r2SCAN gives HfNb2In in P4/mmm a calculated band gap Eg of 0.0 eV. r2SCAN+U+rVV10 gives iron(II) hydrazinium sulfate in P-1 an enthalpy of formation of -0.9 eV/atom. r2SCAN predicts that Rh2GeSb in Pmn21 has a cell volume per atom of 17 Å³ per atom. r2SCAN predicts that SrBiGaO5 in C2/c has a mean atoms-in-molecules (AIM) charge on Sr of 1.67 e, a mean atoms-in-molecules (AIM) charge on Bi of 2.66 e, a mean atoms-in-molecules (AIM) charge on Ga of 1.93 e and a mean atoms-in-molecules (AIM) charge on O of -1.25 e. r2SCAN+rVV10 predicts that C12H22O6Zn in P-1 has a mean atoms-in-molecules (AIM) charge on Zn of 1.45 e, a mean atoms-in-molecules (AIM) charge on H of 0.09 e, a mean atoms-in-molecules (AIM) charge on C of 0.33 e and a mean atoms-in-molecules (AIM) charge on O of -1.22 e. r2SCAN shifted to the HSE06 gap predicts that CsNaSnF6 in P312 has an E_onset (direct absorption, α = 1/μm) of 8.18 eV, a calculated optical absorption onset relative to Eg of 0.34 eV, an E_onset (direct absorption, α = 10/μm) of 8.55 eV, an α_direct at λ = 589 nm of 0.00 per μm and an ideal solar cell efficiency for a 0.5 μm thick absorber with direct absorption only of 0.0 %. r2SCAN predicts that BaPd2F6 in I4/mmm has an enthalpy of formation of -2.3 eV/atom. r2SCAN gives Hf6FeGe2 in P-62m a distance between the nearest hafnium and iron atoms of 2.58 angstrom and a distance between the nearest hafnium and germanium atoms of 2.83 angstrom. r2SCAN gives SrP3 in C2/m a slope of Eg versus pressure of -46.2 meV/GPa, a calculated band-gap deformation potential dE_g/d ln V of 2.33 eV, a calculated direct-gap volume deformation potential aV of 2.33 eV and a bulk modulus B of 50.5 GPa. r2SCAN predicts that Li4CeY3S8 in R-3m has an opposite-spin valence band edge below the VBM of 1.92 eV and an energy of the other spin channel's band edge above the conduction band minimum of 0.05 eV. r2SCAN predicts that TiFe4Ga in F-43m has a stiffness matrix element C11 of 239 GPa, a stiffness matrix element C12 of 105 GPa and a stiffness matrix element C44 of 98.3 GPa. r2SCAN gives LaMg2Co in Cmcm a distance between the nearest lanthanum and cobalt atoms of 2.22 angstrom and a distance between the nearest magnesium and cobalt atoms of 2.78 angstrom.